DFT results

titanium nitride TiN, (110) slab, approximately 9 Å thick, with Ta on the outermost Ti sites by revPBE => total magnetic moment per atom 0.06 μB per atom
MnNiSeTe (P3m1), (11-20) surface, 5.8 Å film by DFT-PBEsol => total magnetic moment per atom 0.64 μB per atom
titanium gallium oxide TiGaO3 (#161) by SCAN => total magnetic moment per atom 0.20 μB per atom
intermetallic Fe4Co (#139), (001) surface, film 7.1 angstroms in thickness by DFT-PBE => total magnetic moment per atom 2.55 μB per atom
Fe (Im-3m) by WC => total magnetic moment per atom 2.01 μB per atom; vs experimental value: saturation moment per atom = 2.22 μB (ground state)
vanadium tin sulfide VSnS4 (#10), 2D slab, 1 ML by DFT (LDA) => total magnetic moment per atom 0.11 μB per atom
cobalt boride Co2B, (101) slab, approximately 8 Å thick by DFT-PBEsol => total magnetic moment per atom 0.66 μB per atom
intermetallic CoPd2Ni (#25), (110) surface, film 6.4 angstroms in thickness by WC => total magnetic moment per atom 0.86 μB per atom
ScCuAsCl (#160), 2D slab, 1 ML by DFT-HSE06 => total magnetic moment per atom 0.20 μB per atom
VSSe (P63mc), sheet, 2 layers by DFT (LDA) => total magnetic moment per atom 0.21 μB per atom
intermetallic RhCo, (001) slab, approximately 8 Å in thickness, {10-11}-oriented in the parent hexagonal frame, platinum in place of the outermost cobalt by DFT (LDA) => total magnetic moment per atom 0.65 μB per atom
intermetallic MnRh, (110) slab, approximately 8 Å thick, with Re on the outermost Mn sites by DFT-PBE => total magnetic moment per atom 0.69 μB per atom
TiRuO4 (Cmmm) by DFT-PBE => total magnetic moment per atom 0.23 μB per atom
lithium manganese cobalt arsenide Li2MnCoAs2 (#115), (001) surface, film 12.4 angstroms in thickness by DFT (LDA) (remark: doubtful) => total magnetic moment per atom 0.19 μB per atom
chromium oxide CrO2, (001) slab, approximately 7 Å thick, with Se on the outermost O sites by DFT-PBE => total magnetic moment per atom 0.69 μB per atom
calcium manganese germanide CaMn2Ge2 (#139) by DFT-PBEsol => total magnetic moment per atom 0.82 μB per atom
PdNiAg2 (Pmmm), (110) surface, 6.9 Å film by DFT-PBE => total magnetic moment per atom 0.17 μB per atom
strontium nickel oxide SrNiO2 (#63), (001) surface, film 7.4 angstroms in thickness by r2SCAN+rVV10 => total magnetic moment per atom 0.25 μB per atom
Fe3Co2Pt (P2/m), (100) surface, 19.0 Å film by DFT-PBE => total magnetic moment per atom 2.07 μB per atom
Ag, (111) slab, approximately 7 Å thick, with Fe on the outermost Ag sites by WC => total magnetic moment per atom 2.10 μB per atom
L12 GaFe3, (111) surface, film 4.2 angstroms in thickness by DFT-PBEsol => total magnetic moment per atom 1.83 μB per atom
intermetallic FeCoTi2 (#225) by DFT-PBEsol => total magnetic moment per atom 0.22 μB per atom
iron cobalt nickel boride Fe6CoNiB8 (#6) by r2SCAN+rVV10 => total magnetic moment per atom 0.54 μB per atom
NdB4C2 (#123) by DFT (LDA) => total magnetic moment per atom 0.49 μB per atom